Simulation summary

1. In₃PAs₂ in Imm2: PET-OMAD-S (machine-learned potential) bulk modulus 56 GPa
2. Mg₅Ge₃O₈ in Cm, pressure: 1 GPa: LDA theoretical smallest direct gap 1.832 eV
3. intermetallic BaMnPbBi in Imm2, uniaxially strained by +1.2% along [001]: PBE lattice constant a 4.541 Å, lattice constant b 4.636 Å, lattice constant c 25.19 Å, density 7.620 g/cm³, mean distance to the nearest neighbour 3.126 Å, shortest distance from Ba to its first shell of neighbours 3.576 Å
4. Al2Cu in P-3m1, +2% biaxial strain in the (0001) plane: r2SCAN density of states within about 0.2 eV of the Fermi level 0.222 states/eV per atom, mean in-plane stress, positive in tension 4.022 GPa
5. Ti₃HfSi₂Ge₂ in Pm, uniaxially strained by -2% along [100]: r2SCAN density of states within about 0.2 eV of the Fermi level 0.256 states/eV per atom
6. CoNa₅SO₂ in P4/mmm, under biaxial strain of -1.5% in the (001) plane: PBE+U net moment 0.22 μB/atom
7. potassium molybdenum indium fluoride KMoIn₂F₆ in Fm3̄m: r2SCAN lattice constant a 9.043 Å, density 4.299 g/cm³, mean distance to the nearest neighbour 2.322 Å
8. intermetallic Ru₃Co₂ in P3̄m1: LDA net moment 0.34 μB/atom
9. Fe3Ni2 in P4/mmm: EAM (force field) volume 11.4 Å³/atom
10. GeSi₄C₅ in P3m1, under biaxial strain of -0.5% in the (0001) plane: GFN1-xTB (tight binding) mean electron mass 0.53 m_e
11. hafnium tantalum niobium carbide HfTa₃NbC₅ in I4mm: SevenNet-l3i5 (machine-learned potential) shear modulus (Hill average) 161.7 GPa, Young's modulus (Hill average) 410.6 GPa, elastic constant C11 500.3 GPa, elastic constant C12 254.4 GPa, elastic constant C13 134.4 GPa, elastic constant C33 624.0 GPa
12. GeSi3 in R3m, +2.4% uniaxial strain along [0001]: PET-OMat-S (machine-learned potential) energy relative to the unstrained cell 5.925 meV/atom, uniaxial stress, positive in tension 3.731 GPa
13. hafnium zirconium nitride HfZr₂N₃ in Immm: r2SCAN+rVV10 density of states within about 0.2 eV of the Fermi level 0.304 states/eV per atom
14. intermetallic MoRu in P6̄m2, -3.6% biaxial strain parallel to (0001), zero out-of-plane strain: PBEsol (remark: without LO-TO splitting) top optical phonon 202 cm-1
15. Al₂In₂AsPSb₂ in Pmm2, uniaxially strained by -4.5% along [100]: PBE0 (remark: doubtful: the run may have ended in a false, metastable or unconverged electronic or spin state) theoretical band gap 0.51 eV
16. MgCdSSe in R3m: LDA theoretical band gap 1.71 eV
17. intermetallic TiIrCo₂ in P4/mmm, under biaxial strain of -0.5% in the (110) plane: MACE-MPA-0 (machine-learned potential) volume 12.6 Å³/atom
18. strontium zirconium titanium oxide Sr₂ZrTiO₆ in Amm2: PBEsol (remark: doubtful) hole mass (harmonic mean over directions) 1.380 m_e
19. lanthanum bismuth aluminum oxide LaBiAl₂O₆ in P4/mmm: LDA lowest optical phonon at the zone centre (negative if imaginary) -113.1 cm⁻¹
20. barium lead tin oxide BaPbSn₂O₆ in P4/mmm, uniaxially strained by -1% along [110]: PBE mean electron mass 0.21 m_e
21. yttrium scandium indium nitride YSc₂InN₄ in P2/m, uniaxially strained by -0.5% along [001]: PBE (remark: without LO-TO splitting) top optical phonon 597 cm-1
22. MoHfCN in P3m1, -3% biaxial strain parallel to (0001), zero out-of-plane strain: LAK density of states within about 0.2 eV of the Fermi level 0.332 states/eV per atom, mean Fermi velocity 3.789 10⁵ m/s
23. tantalum niobium phosphide TaNbP₂ in P6̄: PET-OMAD-S (machine-learned potential) elastic constant C44 81.58 GPa
24. palladium disulfide in P6₃/mmc: optB88-vdW (remark: doubtful: it includes the strain energy of another functional's geometry) energy relative to the Pbca structure 362.5 meV/atom
25. titanium tin sulfide TiSn₃S₈ in Pm, under biaxial strain of +1.6% in the (001) plane: PBE+D3(BJ) density of states within about 0.4 eV of the Fermi level 0.139 states/eV per atom, energy relative to the unstrained cell 4.693 meV/atom, mean in-plane stress, positive in tension 2.177 GPa
26. molybdenum vanadium sulfide Mo₃VS₈ in Pmm2: GFN1-xTB (tight binding) (remark: doubtful: it relaxed to a cell whose proportions differ from the given one's by over 8%) volume 17.2 Å³/atom
27. intermetallic GdZnTl in P6₃/mmc, under biaxial strain of +1.6% in the (0001) plane: PBEsol (remark: doubtful) density of states within about 0.2 eV of the Fermi level 0.604 states/eV per atom, spin polarisation near the Fermi level -30.62 %, energy relative to the unstrained cell 4.626 meV/atom
28. LiNi2SbO4 in P4/nmm: PBE+U volume 13.0 Å³/atom
29. InGaTe2, sheet: PBEsol+D3 (remark: doubtful) electron affinity 3.91 eV
30. AgCuAl2 in P-6m2: PET-MAD-S 1.6 (machine-learned potential) lowest optical phonon at the zone centre (negative if imaginary) 67.45 cm⁻¹
31. hafnium zirconium titanium oxide HfZr₂TiO₈ in Pm: PBE hole mass (harmonic mean over directions) 2.990 m_e
32. indium sodium oxide InNa₃O₂ in Pmmm: r2SCAN+D4 theoretical band gap 0.00 eV